* ordered Hf0.5Zr0.5O2 [P2_1], hafnium-site magnesium, atomically ordered alloy: r2SCAN with HSE06 band edges zero phonon line (electron capture at charge 0) 4.31 eV, relaxation energy (electron capture at charge 0) 3.60 eV, mean phonon energy (electron capture at charge 0) 58 meV, lower bound on the Huang Rhys factor (electron capture at charge 0) 61.8, classical barrier to nonradiative capture (electron capture at charge 0) 0.04 eV
* N vacancy near the interface of Al0.25Ga0.75N strained in-plane to the GaN(0001) lattice, interface 1: Ga-polar GaN(0001) in contact with Al0.25Ga0.75N, site 6.0 Å into Al0.25Ga0.75N with 1 Al and 3 Ga neighbours: HISS (remark: one site in one model; the same calculation in HSE06 missed its lab check) transition level above valence band of GaN (+3/+1) 1.06 eV, transition level above valence band of GaN (+1/0) 3.77 eV, transition level above valence band of GaN (0/-1) 3.94 eV
* SiOCH model surface of methylated a-SiO2 (2.8 Si-CH3/nm², 1.4 OH/nm²), Si2Cl6 adsorbed, in-plane cell area 1.45 nm²: transition-state theory on optB88-vdW//r2SCAN+rVV10 (remark: not checked against measurements; one patch of a glass that a learned potential made; the slab may have a lower form) Arrhenius activation energy of molecular desorption (250 °C) 0.63 eV, log10 of the rate constant of molecular desorption in s⁻¹ (150 °C) 9.3, log10 of the rate constant of molecular desorption in s⁻¹ (250 °C) 10.7, log10 of the rate constant of molecular desorption in s⁻¹ (350 °C) 11.7, log10 of the rate constant of molecular desorption in s⁻¹ (450 °C) 12.4
* F-43m 3C-SiC with Al impurities filling 3.12% of the Si sites (N_Al = 1.5×10²¹ cm⁻³), neutral dopants in a periodic supercell, undoped r2SCAN lattice parameters, without SOC: LAK on r2SCAN geometries (remark: the same calculation in HSE06 missed its lab check) optical effective mass of the holes 0.753 m_e, unscreened plasma energy 1.66 eV
* ionizing electron–BH(NH2)2 collision in the gas phase that yields the BH(NH2) cation, a neutral NH2 fragment and 2 free electrons: r2SCAN-D4//ωB97X-D3(BJ) (remark: not checked against measurements) thermochemical threshold energy at 0 K 12.32 eV
* gas-phase dissociation SiCl(NMe2)⁻ → Si(NMe2)⁻ + Cl: ωB97M-V//ωB97X-D3(BJ) (remark: not checked against measurements; a ground state's spin is unsure) dissociation energy at 0 K 4.69 eV
* bulk solid GaF3 [R-3c], etch reaction GaF3(s) + 2 Hhfac(g) → GaF(hfac)2(g) + 2 HF(g): HSE06-D3(BJ)//r2SCAN+rVV10 (remark: only r2SCAN+rVV10 has a lab check's verdict) overall reaction energy per atom removed 1.54 eV
* isolated system of one neutral sulfur atom and one neutral scandium atom, head-on approach along the lowest potential curve found, at the stated c.m. energy: scalar-relativistic MP2 (remark: not checked against measurements) distance of closest approach (at 1 eV) 1.620 Å, distance of closest approach (at 3 eV) 1.562 Å, distance of closest approach (at 30 eV) 1.209 Å, distance of closest approach (at 100 eV) 0.938 Å, distance of closest approach (at 300 eV) 0.701 Å, distance of closest approach (at 1000 eV) 0.4529 Å
* acetic acid adsorbed on bare rutile SnO2(110), molecular adsorption, coverage 0.78 nm⁻²: r2SCAN+rVV10 (remark: depends on the slab's thickness; at best metastable, as a reacted form is lower in r2SCAN+rVV10) adsorption energy (negative if bound) -1.58 eV
* gas-phase dissociation TaEtCl3⁺ (rearranged) → TaEtCl2⁺ (rearranged) + Cl: ωB97M-V//ωB97X-D3(BJ) (remark: not checked against measurements) dissociation energy at 0 K 4.61 eV
* peroxide O-O bond arising from self-trapping of holes (net charge +2) in the amorphous Ga2O3 network, on atoms within a few Å of an O site at the VBM, initial O–Ga bond lengths 1.87, 1.98 and 2.07 Å, EF at the CBM, relative to the pristine film: r²SCAN (remark: a learned potential made the glass; not checked against measurements, and a related check on crystals missed; one site in one model) formation energy (charge +2) 3.96 eV
* SiMe3(NEt2) adsorbed on TiN(111), with a full layer of NH in the places of the next N, coverage 1.08 per nm², intact: r2SCAN+rVV10 (remark: an idealized termination) shortest nonbonded distance from adsorbate H to surface H 2.03 Å
* the reaction Ta(HBr)(NH2)Br* → Ta(NH2)Br* + HBr* on N-terminated ε-TaN(10-11): harmonic transition-state theory on optB88-vdW//rev-vdW-DF2 (remark: the same calculation in rev-vdW-DF2 missed its lab check on barriers) log10 of the forward rate constant in s⁻¹ (200 °C) 11.8, log10 of the forward rate constant in s⁻¹ (300 °C) 11.9, log10 of the forward rate constant in s⁻¹ (400 °C) 12.0, log10 of the backward rate constant in s⁻¹ (300 °C, per site at unit coverages) 7.8
* AuAl [P2_1/m], gold antisite on the aluminum site, Al 2e site, nearest neighbor Au at 2.59 Å, β = 92°: LAK + defect scattering theory (remark: not checked against measurements) residual resistivity in the dilute limit (averaged over directions) 9.12 μΩ cm per at.%
* body-centered cubic tungsten, boron interstitial, at the lowest point of the migration energy curve: GGA-PBEsol (remark: this method missed its lab check) lowest principal value of the elastic dipole (positive if it expands the crystal) 12.5 eV, middle principal value of the elastic dipole (positive if it expands the crystal) 12.5 eV, highest principal value of the elastic dipole (positive if it expands the crystal) 32.0 eV
* HfCo3B2 [P6/mmm], geometry optimized at the r²SCAN level: r2SCAN + Boltzmann transport with a constant mean free path (remark: this method missed its lab check; the lattice has imaginary phonons at 295 K in one or more functionals; the bands' parts of the mean Hall coefficient nearly cancel, so unequal scattering could change even its sign; so anisotropic that a polycrystal's value can lie far from the mean) ordinary weak-field Hall coefficient at 295 K (negative if electron-like) (field along a) 0.938 ×10⁻¹⁰ m³/C, ordinary weak-field Hall coefficient at 295 K (negative if electron-like) (field along c) -0.009 ×10⁻¹⁰ m³/C, ordinary weak-field Hall coefficient at 295 K (negative if electron-like) (averaged over directions) 0.622 ×10⁻¹⁰ m³/C